Simulation summary

1. intermetallic Fe6Cu2Al [R-3, no. 148]: r2SCAN meta-GGA bulk modulus B0 158 GPa
2. ruthenium oxide (Ru2O5) [Pnma, no. 62]: r2SCAN meta-GGA bulk modulus B0 175 GPa
3. bismuth iron oxide (Bi4Fe2O9) [P-421c, no. 114]: r2SCAN+U bulk modulus B0 72 GPa
4. iron rhodium germanide (FeRhGe) [P-62m, no. 189]: r2SCAN meta-GGA bulk modulus B0 176 GPa
5. Hf2B2Bi [P-6m2, no. 187]: r2SCAN meta-GGA bulk modulus B0 150 GPa
6. sodium mercury antimonide (NaHgSb) [P63mc, no. 186]: r2SCAN meta-GGA bulk modulus B0 39 GPa
7. β-gallium oxide [C2/m, no. 12]: r2SCAN meta-GGA bulk modulus B0 182 GPa [experiment: bulk modulus = 185 GPa (β, Voigt average from measured single-crystal stiffnesses)]
8. Fe7Co10SnGe2 [I4/mmm]: r2SCAN meta-GGA bulk modulus B0 193 GPa
9. scandium zirconium iron germanide (ScZrFe3Ge) [P63mc, no. 186]: r2SCAN meta-GGA bulk modulus B0 125 GPa
10. intermetallic YNiZn4 [Cmcm, no. 63]: r2SCAN meta-GGA bulk modulus B0 88 GPa
11. iron indium molybdenum oxide (FeInMoO6) [P21, no. 4]: r2SCAN+U bulk modulus B0 95 GPa
12. barium zirconate (BaZrO3) [I4/mcm, no. 140]: r2SCAN meta-GGA bulk modulus B0 161 GPa